DFT results

Q: What does scalar-relativistic LDA give for an isolated pair of neutral B and Ni atoms (lowest electronic state found, spin-unrestricted) (remark: unlike r2SCAN's)?
A: The number of excess majority-spin electrons at a distance of 0.5 Å is 1.

Task: estimate the scalar-relativistic ωB97M-V result for a two-atom system of uncharged Se and Br in free space (lowest-energy state found, separate α and β spatial orbitals) (remark: unlike r2SCAN's).
Answer: number of excess majority-spin electrons at a distance of 0.5 Å 1

Task: estimate the scalar-relativistic r²SCAN result for a two-atom system of uncharged H and Os in free space (lowest-energy state found, separate α and β spatial orbitals).
Answer: number of excess majority-spin electrons at a distance of 0.7 Å 3, number of excess majority-spin electrons at a distance of 0.8 Å 3, number of excess majority-spin electrons at a distance of 0.9 Å 3, number of excess majority-spin electrons at a distance of 1 Å 3, number of excess majority-spin electrons at a distance of 1.1 Å 3 and number of excess majority-spin electrons at a distance of 1.2 Å 3

Q: What does scalar-relativistic r²SCAN give for a two-atom system of uncharged Pd and In in free space (lowest-energy state found, separate α and β spatial orbitals)?
A: The number of excess majority-spin electrons at a distance of 0.8 Å is 1, the number of excess majority-spin electrons at a distance of 0.9 Å is 3, the number of excess majority-spin electrons at a distance of 1 Å is 3, the number of excess majority-spin electrons at a distance of 1.1 Å is 3, the number of excess majority-spin electrons at a distance of 1.2 Å is 3 and the number of excess majority-spin electrons at a distance of 1.3 Å is 1.

Task: estimate the scalar-relativistic r²SCAN result for a two-atom system of uncharged Ca and Co in free space (lowest-energy state found, separate α and β spatial orbitals) (remark: spin-contaminated, so the true ground state's may differ).
Answer: number of excess majority-spin electrons at a distance of 2 Å 1

Task: estimate the scalar-relativistic PBE0 result for a two-atom system of uncharged Na and Sb in free space (lowest-energy state found, separate α and β spatial orbitals) (remark: unlike r2SCAN's).
Answer: number of excess majority-spin electrons at a distance of 1.6 Å 0.00

Task: estimate the scalar-relativistic CCSD(T) result for a two-atom system of uncharged Na and La in free space (lowest-energy state found, separate α and β spatial orbitals) (remark: unlike r2SCAN's).
Answer: number of excess majority-spin electrons at a distance of 0.8 Å 2, number of excess majority-spin electrons at a distance of 0.9 Å 2, number of excess majority-spin electrons at a distance of 1 Å 2 and number of excess majority-spin electrons at a distance of 1.1 Å 2

Task: estimate the scalar-relativistic r²SCAN result for a two-atom system of uncharged Nb and Sb in free space (lowest-energy state found, separate α and β spatial orbitals).
Answer: number of excess majority-spin electrons at a distance of 0.35 Å 2, number of excess majority-spin electrons at a distance of 0.4 Å 2, number of excess majority-spin electrons at a distance of 0.45 Å 2, number of excess majority-spin electrons at a distance of 0.5 Å 6, number of excess majority-spin electrons at a distance of 0.6 Å 0.00 and number of excess majority-spin electrons at a distance of 0.7 Å 0.00

Q: What does scalar-relativistic r²SCAN give for a two-atom system of uncharged Nb and Tl in free space (lowest-energy state found, separate α and β spatial orbitals)?
A: The number of excess majority-spin electrons at a distance of 2 Å is 6, the number of excess majority-spin electrons at a distance of 2.2 Å is 6, the number of excess majority-spin electrons at a distance of 2.4 Å is 6 and the number of excess majority-spin electrons at a distance of 2.6 Å is 6.

Q: What does scalar-relativistic ωB97M-V give for a single gas-phase pair of neutral K atoms (lowest-energy state found, separate α and β spatial orbitals) (remark: unlike r2SCAN's)?
A: The number of excess majority-spin electrons at a distance of 0.25 Å is 0.00.

Q: What does scalar-relativistic ωB97M-V give for a two-atom system of uncharged Li and Mn in free space (lowest-energy state found, separate α and β spatial orbitals) (remark: unlike r2SCAN's)?
A: The number of excess majority-spin electrons at a distance of 0.45 Å is 2, the number of excess majority-spin electrons at a distance of 0.5 Å is 2, the number of excess majority-spin electrons at a distance of 0.6 Å is 2, the number of excess majority-spin electrons at a distance of 0.7 Å is 2, the number of excess majority-spin electrons at a distance of 0.8 Å is 2 and the number of excess majority-spin electrons at a distance of 0.9 Å is 2.

Q: What does scalar-relativistic MP2 give for a two-atom system of uncharged Ga and Ta in free space (lowest-energy state found, separate α and β spatial orbitals) (remark: less sure, as one determinant describes the pair poorly; unlike r2SCAN's)?
A: The number of excess majority-spin electrons at a distance of 1.8 Å is 0.00.

Q: What does scalar-relativistic r²SCAN give for a two-atom system of uncharged S and Co in free space (lowest-energy state found, separate α and β spatial orbitals) (remark: spin-contaminated, so the true ground state's may differ)?
A: The number of excess majority-spin electrons at a distance of 0.35 Å is 1.

Q: What does scalar-relativistic r²SCAN give for an isolated pair of neutral Cu and I atoms (lowest electronic state found, spin-unrestricted)?
A: The number of excess majority-spin electrons at a distance of 0.3 Å is 0.00, the number of excess majority-spin electrons at a distance of 0.35 Å is 2, the number of excess majority-spin electrons at a distance of 0.45 Å is 2, the number of excess majority-spin electrons at a distance of 0.5 Å is 2, the number of excess majority-spin electrons at a distance of 0.6 Å is 2 and the number of excess majority-spin electrons at a distance of 0.8 Å is 0.00.

Task: estimate the scalar-relativistic r²SCAN result for an isolated pair of neutral Li and Rh atoms (lowest electronic state found, spin-unrestricted).
Answer: number of excess majority-spin electrons at a distance of 1.4 Å 0.00, number of excess majority-spin electrons at a distance of 1.5 Å 2, number of excess majority-spin electrons at a distance of 1.6 Å 2, number of excess majority-spin electrons at a distance of 1.8 Å 2 and number of excess majority-spin electrons at a distance of 2 Å 2

Q: What does scalar-relativistic r²SCAN give for a two-atom system of uncharged Ir and Hg in free space (lowest-energy state found, separate α and β spatial orbitals)?
A: The number of excess majority-spin electrons at a distance of 1.1 Å is 1, the number of excess majority-spin electrons at a distance of 1.3 Å is 1, the number of excess majority-spin electrons at a distance of 1.4 Å is 1, the number of excess majority-spin electrons at a distance of 1.5 Å is 1, the number of excess majority-spin electrons at a distance of 1.6 Å is 1 and the number of excess majority-spin electrons at a distance of 1.8 Å is 1.

Q: What does scalar-relativistic r²SCAN give for a two-atom system of uncharged C and Co in free space (lowest-energy state found, separate α and β spatial orbitals)?
A: The number of excess majority-spin electrons at a distance of 1.4 Å is 1.

Task: estimate the scalar-relativistic MP2 result for a free neutral V atom (lowest spin-unrestricted state found).
Answer: net number of unpaired spins 3

Q: What does scalar-relativistic r²SCAN give for a two-atom system of uncharged Br and Os in free space (lowest-energy state found, separate α and β spatial orbitals)?
A: The number of excess majority-spin electrons at a distance of 1.4 Å is 1, the number of excess majority-spin electrons at a distance of 1.5 Å is 3, the number of excess majority-spin electrons at a distance of 1.6 Å is 3, the number of excess majority-spin electrons at a distance of 1.8 Å is 3, the number of excess majority-spin electrons at a distance of 2 Å is 3 and the number of excess majority-spin electrons at a distance of 2.2 Å is 3.

Task: estimate the scalar-relativistic PBE0 result for a two-atom system of uncharged Te and I in free space (lowest-energy state found, separate α and β spatial orbitals) (remark: unlike r2SCAN's).
Answer: number of excess majority-spin electrons at a distance of 0.35 Å 1 and number of excess majority-spin electrons at a distance of 0.9 Å 3

Task: estimate the scalar-relativistic r²SCAN result for an isolated pair of neutral Kr and Sb atoms (lowest electronic state found, spin-unrestricted).
Answer: number of excess majority-spin electrons at a distance of 2.2 Å 1, number of excess majority-spin electrons at a distance of 2.4 Å 1, number of excess majority-spin electrons at a distance of 2.6 Å 3, number of excess majority-spin electrons at a distance of 2.8 Å 3, number of excess majority-spin electrons at a distance of 3 Å 3 and number of excess majority-spin electrons at a distance of 3.25 Å 3

Task: estimate the scalar-relativistic r²SCAN result for a two-atom system of uncharged Fe and Cs in free space (lowest-energy state found, separate α and β spatial orbitals).
Answer: number of excess majority-spin electrons at a distance of 0.3 Å 1, number of excess majority-spin electrons at a distance of 0.35 Å 3, number of excess majority-spin electrons at a distance of 0.4 Å 1, number of excess majority-spin electrons at a distance of 0.45 Å 1, number of excess majority-spin electrons at a distance of 0.5 Å 1 and number of excess majority-spin electrons at a distance of 0.6 Å 1

Task: estimate the scalar-relativistic r²SCAN result for a two-atom system of uncharged Mg and Cs in free space (lowest-energy state found, separate α and β spatial orbitals).
Answer: number of excess majority-spin electrons at a distance of 3.5 Å 1 and number of excess majority-spin electrons at a distance of 3.75 Å 1

Task: estimate the scalar-relativistic r²SCAN result for a two-atom system of uncharged B and I in free space (lowest-energy state found, separate α and β spatial orbitals).
Answer: number of excess majority-spin electrons at a distance of 1.8 Å 0.00 and number of excess majority-spin electrons at a distance of 2 Å 0.00